At the r²SCAN+D4 with independent particles and r²SCAN+D4's gap, at long wavelengths level, antimony selenide iodide (P3m1) (gap: own, wavelength: 589, thickness: 500) shows a long-wave refractive index by independent particles of 3.53 and a long-wave birefringence by independent particles of 0.377.
According to r²SCAN+rVV10 with independent particles and HSE06's gap, at long wavelengths, Ba2IrNbO6 (Fm-3m) (gap: HSE06, wavelength: 589, thickness: 500) has a long-wave refractive index by independent particles of 2.43 and a long-wave birefringence by independent particles of 0.000.
At the r²SCAN+rVV10 with independent particles and HSE06's gap, at long wavelengths level, Na3TlF6 (R3) (gap: HSE06, wavelength: 589, thickness: 500) shows a long-wave refractive index by independent particles of 1.45 and a long-wave birefringence by independent particles of 0.007.
According to r²SCAN+rVV10 with independent particles and G0W0's gap, at long wavelengths, rhombohedral CsGeBr3 (R3m) (gap: G0W0, wavelength: 1550, thickness: 500) has a long-wave refractive index by independent particles of 2.15 and a long-wave birefringence by independent particles of 0.022.
According to r²SCAN+rVV10 with independent particles and HSE06's gap, at long wavelengths, KAuS2 (C2/m) (gap: HSE06, wavelength: 450, thickness: 500) has a long-wave refractive index by independent particles of 2.40 and a long-wave birefringence by independent particles of 1.033.
At the r²SCAN+rVV10 with independent particles and HSE06's gap, at long wavelengths level, Cs2TeI4 (P4/mmm) (gap: HSE06, wavelength: 589, thickness: 500) shows a long-wave refractive index by independent particles of 2.10 and a long-wave birefringence by independent particles of 0.532.
At the r²SCAN with independent particles and HSE06's gap, at long wavelengths level, CdInBr3 (Pm-3m) (gap: HSE06, wavelength: 589, thickness: 500) shows a long-wave refractive index by independent particles of 2.10 and a long-wave birefringence by independent particles of 0.000.
According to r²SCAN with independent particles and HSE06's gap, at long wavelengths, Mo3Se2S4 (Amm2) (gap: HSE06, wavelength: 589, thickness: 500) has a long-wave refractive index by independent particles of 3.21 and a long-wave birefringence by independent particles of 0.856.